Crystal, Case, Functional, Remark, ΔETS relative to the clean surface (gas-phase reference for both) [eV]
the reaction H2* → 2 H* on Ru(0001) precovered with 11.8 F per nm², 1.02 nm² cell, RPBE//rev-vdW-DF2, it binds differently on the clean surface, 1.24
reaction Rh(EtCp)(chd)* → Rh(cyclo[C(CHCH3)CHCHCHCH])(chd)* + H* on Rh(211) precovered with 11.2 H per nm², "1.78 nm² cell, chd: 1,3-cyclohexadiene", optB88-vdW//rev-vdW-DF2, the same calculation in rev-vdW-DF2 missed its lab check on clean surfaces' barriers; it binds differently on the clean surface, 0.69
elementary step *(CH₃)₂NNH₂ → *CH₃N(CH₂)NH₂ + *H on Ir(111) in the presence of 1.9 adsorbed MeCp per nm², A = 1.61 nm², RPBE//rev-vdW-DF2, the clean surface's cell may differ in width, 0.90
reaction Mo(CH2CHCH2)Cp(CO)2* + O* → Mo(CH2CHCH)Cp(CO)2* + OH* on Mo(110) precovered with 4.6 O per nm², A = 1.75 nm², optB88-vdW//rev-vdW-DF2, the same calculation in rev-vdW-DF2 missed its lab check on clean surfaces' barriers; the clean surface's cell may differ in width; it binds differently on the clean surface, 0.54
dissociation of adsorbed SiH₃N(CH₃)₂ into adsorbed SiH₂N(CH₃)₂ and adsorbed H on Si-terminated MnP-type RhSi(011) (axes b < a < c) precovered with 12.6 Si atoms/nm², A = 1.58 nm², rev-vdW-DF2, this method missed its lab check on clean surfaces' barriers; the search may have missed a lower arrangement of the layer; it binds differently on the clean surface, 1.22
the reaction Al(C2H5)3* → Al(C2H5)2* + C2H5* on Al/Ni-terminated NiAl(110) precovered with 3.0 (EtCp) per nm², 1.64 nm² cell, r²SCAN+rVV10//rev-vdW-DF2, the same calculation in rev-vdW-DF2 missed its lab check on clean surfaces' barriers; it binds differently on the clean surface; the clean surface's cell may differ in width, 1.77
reaction Mo((CH3)3CN)2(N(CH3)2)2* → Mo((CH3)3CN)(N(CH3)2)2* + (CH3)3CN* on Si-terminated tetragonal MoSi2(112) precovered with 19.4 Mo per nm², A = 1.65 nm², optB88-vdW//rev-vdW-DF2, "the same calculation in rev-vdW-DF2 missed its lab check on clean surfaces' barriers; the clean surface was searched harder than the layer; only an estimate, as no saddle converged; the clean surface's value is doubtful", -4.31